With r2SCAN molecular dynamics, we obtain for the recoil ejection of O from the surface of (100) surface of MgO, initially bare, where 11.4 O per nm² are each replaced by 2 F (outward normal impulse on the oxygen atom, bound to the surface via 4 magnesium neighbors and recessed 2.09 Å from the highest atom, 1.41 nm² simulation cell at 0 K) (remark: not checked against measurements; it probably has to squeeze past another atom) a recoil energy threshold of 13.6 eV and a threshold recoil energy normalized to the frozen-atom removal energy of 1.39.